Calculated properties

1. BaAgSbSe₃ (1 1 0) (space group P2₁/m), 11.3 Å thick film: HISS+SOC calculated E_gap 1.79 eV
2. HfMn₂ (101̄0) (space group P6₃/mmc), 4.2 Å thick film: r2SCAN (remark: doubtful: the cell isn't fully relaxed) magnetic moment 1.90 μ_B/atom